Compound & Case & Method & Remark & Stable charge across the gap of amorphous InGaZnO4 [e] \\
\hline
V_O with added Cl near the a-SiO$_{2}$/a-InGaZnO$_{4}$ interface (model 2) & depth in a-SiO$_{2}$ = 1.7 Å, relative to interface 1 & r²SCAN & one site in one model; shallow levels aren't counted; a nearby site is lower; a lower state of another sort isn't counted & 1 \\
interstitial H atom in the vicinity of the a-HfO$_{2}$/a-InGaZnO$_{4}$ interface & 5.8 Å from interface 2 in a-InGaZnO$_{4}$, bonded to 1 O for q = +1 and to 1 O for q = -1 & HISS & one site in one model; shallow levels aren't counted & 1 \\